r2SCAN+rVV10 gives the reaction Si-C + HBr → Si-Br + H-C of one molecule with one Si-C bond in a-SiOCN (11 at.% H, Si40O40N18C10H14 supercell) (reactant state with the molecule at one bond selected as typical: 1.84 Å long, 1 O and 3 C on the attacked Si, 2 H and 2 Si on the outgoing C, whose other bonds lie at 105°, 109° and 114° to it) (remark: the glass is a bond-switching model) a Si–C distance (attacked atom to leaving atom) of 1.84 Å, a separation between the Si under attack and the incoming molecule's Br of 5.43 Å, a distance between the attacking molecule's bromine and the transferring hydrogen of 1.44 Å and a r(leaving C···transferred H) of 5.79 Å.